Calculated properties

the reaction HF* → F* + H* on Mo(321) precovered with 10.8 F per nm², 1.11 nm² cell; r²SCAN+rVV10//rev-vdW-DF2 (remark: the same calculation in rev-vdW-DF2 missed its lab check on clean surfaces' barriers; the barrier may be too high, as the path starts above the reactants' lowest state); activation energy (E_a) relative to the adsorbed reactant state 0.65 eV; reverse reaction barrier with respect to separately adsorbed products 1.56 eV; transition-state level on the energy profile, with the gas-phase reactant as zero 0.31 eV
the reaction cyclo[CH(CH2CH3)CH2CH2CH2CH2CH2]* → cyclo[C(CH2CH3)CH2CH2CH2CH2CH2]* + H* on Ru(10-11); RPBE//rev-vdW-DF2 (remark: the reactant is unbound in this method, so this means little); activation energy (E_a) relative to the adsorbed reactant state 1.33 eV
splitting of adsorbed O2 into 2 adsorbed oxygen atoms on the rhodium (111) surface carrying 1.9 cyclopentadienyl groups per square nanometer, supercell area of 1.57 nm²; optB88-vdW//rev-vdW-DF2 (remark: the same calculation in rev-vdW-DF2 missed its lab check on clean surfaces' barriers); activation energy (E_a) relative to the adsorbed reactant state 0.05 eV; reverse reaction barrier with respect to separately adsorbed products 2.58 eV
dissociation of adsorbed cyclo[CH(CH2CH3)CH2CH2CH2CH2] into cyclo[C(CH2CH3)CH2CH2CH2CH2]* and H* on Ir(211); r²SCAN+rVV10//rev-vdW-DF2 (remark: the same calculation in rev-vdW-DF2 missed its lab check); activation energy (E_a) relative to the adsorbed reactant state 0.33 eV; transition-state level on the energy profile, with the gas-phase reactant as zero -0.92 eV